First-principles data

Task: estimate the DFT-r2SCAN result for Li2AgPSe4 (No. 121).
Answer: energy of formation -0.65 eV/atom

Q: What does DFT-HSE06 give for LiBaBO3 (No. 12) (remark: doubtful: it includes the strain energy of another functional's geometry)?
A: The energy of formation is -2.62 eV/atom.